Calculated properties

Task: estimate the DFT-PBEsol result for Ga2Al3P5 (space group R3m, No. 160).
Answer: conduction-band effective mass 0.34 m₀

Q: What does OFR2 give for Y6Ga2CN (space group P4/mmm, No. 123)?
A: The average volume per atom is 21.6 Å^3/atom.

Task: estimate the DFT (r2SCAN) result for Sb2Ga3As5 (space group Imm2, No. 44).
Answer: average volume per atom 27.7 Å^3/atom

Task: estimate the PET-OMAD-S (machine-learned potential) result for TaCu3 (space group Fm-3m, No. 225).
Answer: average volume per atom 12.9 Å^3/atom

Task: estimate the DFT (r2SCAN) result for BaCo3Cu2 (space group P6/mmm, No. 191).
Answer: stiffness matrix element C13 52.61 GPa, stiffness matrix element C33 161.4 GPa, stiffness matrix element C44 32.74 GPa, largest atomic spin magnetic moment 1.758 Bohr magnetons, isotropic Poisson ratio (VRH) 0.346 and longitudinal sound speed in the polycrystalline material 4.114 km/s

Task: estimate the rVV10 result for TiBr2Cl (space group Ama2, No. 40).
Answer: average volume per atom 26.7 Å^3/atom

Task: estimate the PET-MAD-S 1.6+D3(BJ) (machine-learned potential) result for In7GaSe4S4 (space group P3m1, No. 156).
Answer: lowest zone-center optical phonon frequency (negative if imaginary) 12.92 cm-1

Task: estimate the DFT-PBEsol result for GaAl2B2As5 (space group R3m, No. 160).
Answer: median of the energy distribution of optical transitions 4.324 eV

Task: estimate the DFT-PBEsol result for ZnTiGeO5 (space group C2/c, No. 15).
Answer: theoretical band gap 2.82 eV

Q: What does DFT-PBEsol give for HfAg (space group P4/nmm, No. 129) ([100], [001] shear strain component = +0.75%)?
A: The power reflection coefficient at 589 nm is 56.37 %, the optical constant n at 589 nm is 3.825, the extinction coefficient at 589 nm is 3.433, the optical constant n at 193 nm is 1.800 and the extinction coefficient at 193 nm is 1.940.

Q: What does DFT-PBEsol give for HfTe2 (space group I-42d, No. 122)?
A: The D_calc is 6.533 g/cm³, the mean nearest-neighbour distance is 2.723 Å, the lattice constant a is 6.210 Å, the c lattice constant is 11.43 Å and the mean distance d_avg of the 4 nearest atoms from the Hf site is 2.723 Å.

Task: estimate the DFT (r2SCAN) result for Ni5GaP (space group P4/mmm).
Answer: ΔHf -0.45 eV/atom

Q: What does DFT (r2SCAN) give for Zr2Mo2CN3 (space group Imm2, No. 44) (uniaxial strain ε = +1% along [010])?
A: The electronic DOS in a window of about ±0.2 eV centered on the Fermi energy is 0.428 states/eV per atom, the elastic strain energy is 1.857 meV atom⁻¹ and the σ (uniaxial, tension positive) is 5.418 GPa.

Task: estimate the hybrid DFT (HSE06) result for wurtz-stannite Cu2FeSiSe4 (remark: not the ground state).
Answer: largest atomic spin magnetic moment 3.469 Bohr magnetons

Task: estimate the HSE12s result for Sr6In2O (space group Fm-3m) (-0.5% uniaxial strain along [111]).
Answer: electronic DOS in a window of about ±0.2 eV centered on the Fermi energy 1.044 states/eV per atom, elastic strain energy 0.140 meV atom⁻¹ and σ (uniaxial, tension positive) -0.269 GPa

Task: estimate the DFT (r2SCAN) result for Ru7Al3 (space group C2/m, No. 12) (P = 2 GPa).
Answer: electronic DOS in a window of about ±0.2 eV centered on the Fermi energy 0.708 states/eV per atom

Task: estimate the EAM (force field) result for Ni3Ag2PtCu9 (space group Cm, No. 8).
Answer: lowest zone-center optical phonon frequency (negative if imaginary) 47.95 cm-1

Q: What does HSE12s give for Ba4CuAuSb2 (space group P4/mmm, No. 123)?
A: The theoretical band gap is 0.53 eV.

Task: estimate the PET-MAD-S 1.6+D3(BJ) (machine-learned potential) result for In2H2FBr3 (space group P3m1, No. 156).
Answer: average volume per atom 18.2 Å^3/atom

Q: What does DFT-PBEsol give for LaCuPb (space group P63mc, No. 186) ((10-10)-plane biaxial strain: -0.75%)?
A: The average volume per atom is 24.2 Å^3/atom.

Q: What does PBEsol+DMFT give for CoPt2Cu3 (space group Pmmm, No. 47) ((001)-plane biaxial strain: +1.5%)?
A: The maximum dynamically screened moment of a d shell in the paramagnetic state is 1.435 Bohr magnetons, the maximum instantaneous local moment of a d shell is 1.833 Bohr magnetons and the effective mass enhancement is 2.569.

Task: estimate the PET-OMat-S (machine-learned potential) result for KIn2GaI4 (space group P2/m, No. 10).
Answer: average volume per atom 42.8 Å^3/atom

Task: estimate the hybrid DFT (HSE06) result for CuClI (space group P21/m, No. 11).
Answer: theoretical band gap 0.00 eV

Task: estimate the DFT-PBEsol result for SmSF (space group P4/nmm, No. 129) (P = 16 GPa).
Answer: electronic DOS in a window of about ±0.2 eV centered on the Fermi energy 2.751 states/eV per atom, spin polarisation in the vicinity of the Fermi level 99.72 % and largest atomic spin magnetic moment 5.069 Bohr magnetons

Task: estimate the r²SCAN-L result for SnGaF5 (space group Immm, No. 71).
Answer: theoretical band gap 3.21 eV

Task: estimate the AK13 result for Pb3GeO5 (space group P-43m).
Answer: theoretical Eg^dir 2.512 eV

Task: estimate the r²SCANh result for MgZrTe2 (space group P63/mmc).
Answer: theoretical band gap 0.70 eV

Q: What does rVV10 give for C8H8O2Te2 (space group P-1, No. 2)?
A: The electronic DOS in a window of about ±0.4 eV centered on the Fermi energy is 0.100 states/eV per atom.

Q: What does DFT-PBEsol give for InAsS3Se (space group P1, No. 1) (remark: doubtful)?
A: The hole effective mass mh* harmonically averaged over directions is 0.957 m₀.

Q: What does HSE12 give for Rb2KCu3P2 (space group R-3m, No. 166)?
A: The theoretical band gap is 2.37 eV.

Task: estimate the rVV10 result for C4H9NO4Se (space group Pc, No. 7) (P = 1 GPa) (remark: doubtful).
Answer: conduction-band effective mass 1.97 m₀

Task: estimate the EAM (force field) result for CoNi8 (space group I4/mmm, No. 139).
Answer: Voigt–Reuss–Hill shear modulus 83.24 GPa, Young's modulus (Voigt–Reuss–Hill average) 216.3 GPa, stiffness matrix element C11 317.3 GPa, stiffness matrix element C12 73.63 GPa, stiffness matrix element C13 148.5 GPa and stiffness matrix element C33 241.8 GPa